| Compound | Symmetry | Functional | Result |
|---|---|---|---|
| Bi₃AlTeCl₄ | R3̄m, No. 166 | r2SCAN+rVV10 | density 5.11 g/cm³; energy above competing phases 16 meV/atom; cohesive energy 3.17 eV/atom |
| CoMnFeO₄ | P4₁22, No. 91 | r2SCAN+U | density 5.22 g/cm³; energy above competing phases 20 meV/atom |
| K₂Au₃ | R3̄m, No. 166 | r²SCAN | density 8.13 g/cm³; cohesive energy 2.74 eV/atom; states at Fermi level 0.30 per eV per atom |
| Zr₂CuAs₂ | P6₃/mmc, No. 194 | GGA-PBEsol | density 7.52 g/cm³; states at Fermi level 0.50 per eV per atom |